Calculated properties

* TaNi6Al (P4/mmm): MACE-MPA-0 (machine-learned potential) bulk modulus B_0 199 GPa
* NbCsNa2O4 (No. 121): GAM bulk modulus B_0 37 GPa
* InGa2PBi2 (No. 156): PET-MAD-S 1.6 (machine-learned potential) bulk modulus B_0 44 GPa
* FeLaSi3 (No. 107): HSE06 bulk modulus B_0 123 GPa
* Hg2Cd2SeTe3 (Fmm2): PET-OMAD-S (machine-learned potential) bulk modulus B_0 43 GPa
* HgCd2SeTe2 (No. 8): PET-OMat-S (machine-learned potential) bulk modulus B_0 36 GPa
* ordered Mg0.5Hg0.5S (No. 12): PBEsol bulk modulus B_0 32 GPa
* GaRuTi (No. 189): PET-OMat-S (machine-learned potential) bulk modulus B_0 170 GPa
* La3ZnCd2 (P4/mmm): r2SCAN bulk modulus B_0 47 GPa
* HgHfN2 (R-3m): PET-OMat-S (machine-learned potential) bulk modulus B_0 149 GPa
* InIr2Sc (No. 225): LDA bulk modulus B_0 211 GPa
* InFeBa2O6 (No. 225): MACE-MPA-0 (machine-learned potential) (remark: not the ground state) bulk modulus B_0 111 GPa